| compound | method | remark | result |
|---|---|---|---|
| reaction TiCpNCl3* → TiCpNCl2* + Cl* on N/Ti-terminated TiN(100) | rev-vdW-DF2 | - | Ti-Cl distance in the transition state (breaking bond) 4.29 Å; magnitude of the transition state's imaginary frequency (rigid slab) 45 cm-1; net Bader charge on the adsorbate in the transition state -1.76 e; zero-point correction to the forward barrier -0.02 eV |
| reaction TiCpCl3* + Si* → TiCpCl2* + SiCl* on Si-terminated C49-TiSi2(021) (axes a < c < b) | rev-vdW-DF2 | a lower path, on which other bonds change too, may exist; the barrier may be too low, as DFT didn't follow the whole path | Ti-Cl distance in the transition state (breaking bond) 2.45 Å; Cl-Si distance in the transition state (forming bond) 2.32 Å; magnitude of the transition state's imaginary frequency (rigid slab) 24 cm-1; net Bader charge on the adsorbate in the transition state -0.37 e; zero-point correction to the forward barrier 0.02 eV |
| reaction Al(CH3CH(CH2)CH3)2* + Ti(N(CH3)2)2Cl2* → Al(CH3CH(CH2)CH3)2Cl* + Ti(N(CH3)2)2Cl* on Al-terminated γ-TiAl(110) | rev-vdW-DF2 | - | Ti-Cl distance in the transition state (breaking bond) 3.55 Å; Al-Cl distance in the transition state (forming bond) 3.59 Å; magnitude of the transition state's imaginary frequency (rigid slab) 63 cm-1; net Bader charge on the adsorbate in the transition state -2.27 e; zero-point correction to the forward barrier -0.02 eV |
| TiCl4* + AlH3* → AlH3Cl* + TiCl3* on Al3Ti(110) (Al termination) | rev-vdW-DF2 | - | Ti-Cl distance in the transition state (breaking bond) 3.16 Å; Cl-Al distance in the transition state (forming bond) 2.49 Å; magnitude of the transition state's imaginary frequency (rigid slab) 79 cm-1; net Bader charge on the adsorbate in the transition state -2.85 e; zero-point correction to the forward barrier -0.03 eV |